compound	symmetry	case	method	remark	work function [eV]
Ti3Sn	I4/mmm	(100) surface, 6.0 Å film	DFT-LDA	-	4.08
V4ZnAlC2	P-6m2	(11-20) surface, 5.8 Å film	DFT (PBEsol)	-	3.72
Ni3Ta2Ge(10-10) slab	P63/mmc, No. 194	12.6 Å film	r2SCAN meta-GGA	-	4.43
RuNiLa2O6(010) slab	P21/c, No. 14	8.5 Å film	DFT (PBEsol)	doubtful	4.38
CmPd3(111) slab	Pm-3m, No. 221	9.4 Å film	r2SCAN meta-GGA	not the ground state	3.90
Hf3Zr2Mn	Cmmm	(100) surface, 4.9 Å film	rev-vdW-DF2	-	3.88
SnAg2Au(100) slab	I-4m2, No. 119	6.5 Å film	DFT (PBEsol)	-	4.41
ZrY5Sb6(010) slab	C2/m, No. 12	19.3 Å film	HSEsol	-	3.58
Au3Sb2(010) slab	Ibam, No. 72	11.3 Å film	DFT (PBEsol)	-	4.73
In2La4O(100) slab	I4/mmm, No. 139	4.9 Å film	r²SCAN+D3(BJ)	-	2.54
Rh7Nb3(100) slab	C2/m, No. 12	6.9 Å film	r²SCAN+D3(BJ)-ATM	-	3.90
Fe2NiSe4(001) slab	C2/m, No. 12	15.6 Å film	N12	-	4.63
ordered W1.5Mo0.5Cr(110) slab	P4/mmm, No. 123	6.5 Å film	HSE06 hybrid DFT	-	4.90
HfLa4As5(100) slab	I4, No. 79	4.7 Å film	HSE06 hybrid DFT	-	3.12
Ba2CuP2O8	-	(001) film, about 13 Å thick, with Se for the outermost O	DFT (PBEsol)	doubtful	5.94
CuAg(11-20) slab	R-3m, No. 166	5.5 Å film	r2SCAN meta-GGA	-	4.19